Task: estimate the DFT-r2SCAN result for Ti3Ag2Al (P4/mmm) (remark: doubtful: the cells may be in different spin or electronic states, so their differences needn't come from the stated change).
Answer: electronic density of states near the Fermi level (within about 0.4 eV) 0.773 states/eV per atom

Task: estimate the vdW-DF-cx result for a neutral Ag interstitial in Ag5Cu2 (I4/mmm) (35-atom cell).
Answer: electronic density of states near the Fermi level (within about 0.4 eV) 0.268 states/eV per atom